| Compound | Symmetry | Method | Remark | Result |
|---|---|---|---|---|
| Hf$_3$Te | I$\bar{4}$ | r²SCAN | - | field gradient Vzz (Te) 6.08 ×10²¹ V/m²; field gradient's asymmetry (Te) 0.81 |
| La2Co2Ge2C | C2/m | r²SCAN | metallic, and in good metals electrons carry most of the heat | bulk over shear modulus 1.85; longitudinal sound speed 4.66 km/s; transverse sound speed 2.61 km/s; mean sound speed 2.90 km/s; Debye temperature 327 K; minimum lattice thermal conductivity 0.79 W/(m K) |